Calculated properties

- platinum tribromide (PtBr3) (R-3): HSE06 calculated bandgap energy 1.76 eV
- Li2AcNpF8 (I-4): r2SCAN+U absolute local spin moment on Np including SOC 3.38 μB, spin contribution to the total magnetic moment with SOC 3.88 μB per formula unit
- PdCrGeO6 (P42nm): r²SCAN V_zz at the Cr nucleus -9.11 ×10²¹ V/m², asymmetry parameter η of the Cr EFG tensor 0.23, magnitude of the Cr quadrupole coupling constant 33.0 MHz, max. NQR freq. (Cr) 16.7 MHz, V_zz at the Ge nucleus -2.38 ×10²¹ V/m², asymmetry parameter η of the Ge EFG tensor 0.97
- Pd2Au8In (C2/m): r²SCAN CIELAB lightness L* 82, CIE a* 1, CIELAB b* 7, CIELAB chroma C* 7